When CuGa3P2Te2 [P-4m2] is calculated with MS2, the volume is 23.1 Å³ per atom.